compound, space group, system, functional, strain energy Es [meV atom⁻¹], average in-plane stress (tensile positive) [GPa]
Zn4S3Se, P3m1, +0.5% biaxial strain in the (0001) plane, Stillinger-Weber (force field), 0.393, 0.613